Calculated properties

Mo2Si4O7(PO4)4 [P-1]
functional: r2SCAN+U
magnetization M: 0.00 μ_B/atom

Ni3Mo2O8(SeO3) [P-1]
functional: r2SCAN+U
magnetization M: 0.35 μ_B/atom

indium chromium selenide InCr5Se8 [Cm]
functional: r2SCAN meta-GGA
magnetization M: 1.07 μ_B/atom

CaNi(SO4)2 [C2/m]
functional: r2SCAN+U
magnetization M: 0.00 μ_B/atom

copper aluminum chromium selenide CuAlCr4Se8 [F-43m]
functional: r2SCAN meta-GGA
magnetization M: 0.86 μ_B/atom

sodium chromium chloride Na2CrCl4 [P2_1/c]
functional: r2SCAN+U
magnetization M: 0.00 μ_B/atom

barium cobalt platinum oxide Ba2CoPtO6 [P-3m1]
functional: r2SCAN+U
magnetization M: 0.00 μ_B/atom

Na2Fe(SO4)F3 [P2_1/m]
functional: r2SCAN+U
magnetization M: 0.00 μ_B/atom